Calculated properties

AlN, Co_Al defect, charge -2, spin 1, about C1 symmetry, nucleus: Al with 4 N at 1.88 to 1.89 Å, 5.02 Å from the atom with the most spin / hybrid DFT (HSE06) / ²⁷Al quadrupolar coupling constant: -0.41 MHz / spin-up minus spin-down electron count in the atom's Voronoi cell: 0.002 electrons / net s-electron spin within the atom's projector augmented-wave sphere: 0.001 electrons / p-projected spin magnetization within the atom's PAW sphere: 0.001 electrons